BN (F-43m), C on N's site next to S on N's site, charge +1, spin 1/2, about Cs symmetry, nucleus: B with 4 N at 1.56 to 1.58 Å, 3.97 Å from the atom with the most spin by r2SCAN on HSE06 geometries (remark: in a test radical the isotropic part was over 25% off the all-electron value) => isotropic component of the boron-11 hyperfine interaction 2.82 MHz, ¹¹B anisotropic hyperfine constant b (A∥ = a + 2b) 2.06 MHz